Simulation summary

rVV10 gives TaAl$_{2}$F$_{8}$ [C2/m, no. 12] (remark: doubtful: a missing or small moment may come from starting with too little spin, or none) a density of states within about 0.4 eV of the Fermi level of 0.590 states/eV per atom. r2SCAN gives W$_{3}$Te$_{4}$ [P6$_{3}$/m, no. 176] (at the lattice parameters of Nb$_{3}$Te$_{4}$) a density of states within about 0.4 eV of the Fermi level of 0.722 states/eV per atom. LDA predicts that TiVGe [P4/nmm, no. 129] has a density of states within about 0.4 eV of the Fermi level of 0.617 states/eV per atom. rVV10 predicts that SnGe$_{3}$S$_{2}$Se$_{6}$ [Pm, no. 6] has a density of states within about 0.4 eV of the Fermi level of 0.412 states/eV per atom.